Calculated properties

Calculations on tetrakis(ethylmethylamido)hafnium adsorbed on a-Ta2O5 slab with 4.7 surface OH per nm² (supercell area 1.27 nm², p_gas = 10 Pa) with transition-state theory on ωB97M-V//r2SCAN+rVV10 (remark: not checked against measurements; crowded by its periodic images; one patch of a glass that a learned potential made; the slab has a lower form) yield a log10 of the equilibrium fractional coverage by the intact molecule, ignoring reactions (250 °C) of 0.0.
With transition-state theory on ωB97M-V//r2SCAN+rVV10, we obtain for dicarbonyl(cyclopentadienyl)(ethyl)ruthenium adsorbed on amorphous HfO2 with 6.7 OH per nm² (1.19 nm² cell, gas at 10 Pa) (remark: not checked against measurements; one patch of a glass that a learned potential made) a log10 of the equilibrium fractional coverage by the intact molecule, ignoring reactions (250 °C) of -4.6.
Calculations on MoOF4 adsorbed on a full inhibitor layer of acetic acid (bound by AcOH → C2H3O2* + ½ H2; 5.6 per nm²), less one molecule per cell, on bare TiN(100) (1.78 nm² cell, gas at 10 Pa) with transition-state theory on optB88-vdW//r2SCAN+rVV10 (remark: not checked against measurements; with estimated vibrations) yield a log10 of the equilibrium fractional coverage by the intact molecule, ignoring reactions (400 °C) of 0.0.
With transition-state theory on optB88-vdW//r2SCAN+rVV10, we obtain for Mo(CO)6 adsorbed on a full inhibitor layer of methanesulfonic acid (bound by MeSO3H + OH* → CH3SO3* + H2O; 3.6 per nm²) on a-Al2O3 slab with 7.2 surface OH per nm² (supercell area 1.11 nm², p_gas = 10 Pa) (remark: not checked against measurements; one patch of a glass that a learned potential made; the slab has a lower form; with estimated vibrations) a log10 of the equilibrium fractional coverage by the intact molecule, ignoring reactions (250 °C) of -7.1.